First-principles data

CH3CO on Ni(111)
functional: rev-vdW-DF2
shortest bond from adsorbate C to surface Ni: 1.97 Å
shortest bond from adsorbate O to surface Ni: 1.93 Å
C-H bond length within the adsorbate: 1.10 Å
C-C bond length within the adsorbate: 1.51 Å
C-O bond length within the adsorbate: 1.29 Å

Al(CH3CH(CH2)CH3)2(acac)/NiAl(110) (Al/Ni-terminated), acac: acetylacetonate
functional: rev-vdW-DF2
shortest bond from adsorbate C to surface Ni: 2.05 Å
shortest bond from adsorbate O to surface Al: 1.86 Å
shortest bond from adsorbate C to surface Al: 2.51 Å
longest Al-C bond length within the adsorbate: 1.99 Å
longest C-C bond length within the adsorbate: 1.54 Å
longest Al-O bond length within the adsorbate: 1.90 Å